DFT results

At the r2SCAN level, NaAsN2 [I-42d] shows a ρ of 4.18 g cm⁻³, an energy above the lowest-energy combination of other phases of 161 meV per atom and a cohesive energy per atom of 3.49 eV/atom. According to r2SCAN, tetragonal Ge (germanium) [I4/mmm] has a ρ of 4.98 g cm⁻³, a cohesive energy per atom of 3.78 eV/atom and a DOS at E_F of 0.014 per eV per atom. Experimentally, Ge (Fd-3m) has a cohesive energy of 374.5 kJ/mol (heat of sublimation). Experimentally, Ge (diamond type, Fd-3m) has a density of 5.35 g/cm³. At the r2SCAN+rVV10 level, IrSbTe4 [Pc] shows a ρ of 8.24 g cm⁻³, an energy above the lowest-energy combination of other phases of 101 meV per atom, a cohesive energy per atom of 3.55 eV/atom and a DOS at E_F of 0.21 per eV per atom. According to r2SCAN, monoclinic Mn7Zr6 [C2/m] has a ρ of 6.62 g cm⁻³, an energy above the lowest-energy combination of other phases of 36 meV per atom, a cohesive energy per atom of 4.47 eV/atom and a DOS at E_F of 0.95 per eV per atom. At the r2SCAN level, tetragonal C3Co2GeTi3 [P4/mmm] shows a ρ of 6.33 g cm⁻³, a cohesive energy per atom of 6.20 eV/atom and a DOS at E_F of 0.35 per eV per atom. According to r2SCAN, aluminum phosphate-34 [R-3] has a ρ of 1.48 g cm⁻³, an energy above the lowest-energy combination of other phases of 22 meV per atom and a cohesive energy per atom of 5.89 eV/atom. When AlPO4 (berlinite, P3121) is measured, the density is 2.64 g/cm³. At the r2SCAN+rVV10 level, triclinic Mo2O7Si [P-1] shows a ρ of 3.99 g cm⁻³, an energy above the lowest-energy combination of other phases of 124 meV per atom and a cohesive energy per atom of 5.96 eV/atom. According to r2SCAN+rVV10, SnReCl6 [P-3] has a ρ of 3.90 g cm⁻³, an energy above the lowest-energy combination of other phases of 28 meV per atom and a cohesive energy per atom of 3.45 eV/atom. At the r2SCAN+U level, tetragonal Mn4O10Si [P4_2/mnm] shows a ρ of 5.05 g cm⁻³ and an energy above the lowest-energy combination of other phases of 33 meV per atom. According to r2SCAN, orthorhombic lanthanum yttrium oxide [Pnma] has a ρ of 6.00 g cm⁻³ and a cohesive energy per atom of 7.08 eV/atom. According to r2SCAN+rVV10, hexagonal Se4WZr [P6_3/mmc] has a ρ of 6.58 g cm⁻³, an energy above the lowest-energy combination of other phases of 155 meV per atom, a cohesive energy per atom of 5.13 eV/atom and a DOS at E_F of 0.14 per eV per atom. According to r2SCAN, Ti3VN4 [R-3m] has a ρ of 5.55 g cm⁻³, an energy above the lowest-energy combination of other phases of 20 meV per atom, a cohesive energy per atom of 6.51 eV/atom and a DOS at E_F of 0.38 per eV per atom.